ZnSiN2 [R3m, #160] | SevenNet-l3i5+D3(BJ) (machine-learned potential) (remark: without LO-TO splitting) | highest phonon wavenumber at q = 0 (without LO–TO splitting): 1046 cm⁻¹
Zr2PtPd [Cmmm, #65] | GGA-PBEsol (remark: without LO-TO splitting) | highest phonon wavenumber at q = 0 (without LO–TO splitting): 215 cm⁻¹